First-principles data

r²SCAN+rVV10 + transition-state theory with a kT/h prefactor gives an N dangling bond (backed by three Ga) near the interface of Al2SiO5 on GaN(0001) (1.1 Å into the GaN from interface 2, the N face, (000-1), of GaN against Al2SiO5, total charge 0, reaction: among the atoms of N• + H2, a step that breaks N-H and forms N-H) (remark: one path at one site in one model; a more direct path may be much lower; not checked against measurements) a log10 of the ZPE-corrected forward rate constant in s⁻¹ at 125 °C of 5.0, a log10 of the ZPE-corrected forward rate constant in s⁻¹ at 400 °C of 8.5, a base-10 logarithm of the reverse rate constant (s⁻¹) including zero-point energy at 125 °C of 5.0 and a base-10 logarithm of the reverse rate constant (s⁻¹) including zero-point energy at 400 °C of 8.5.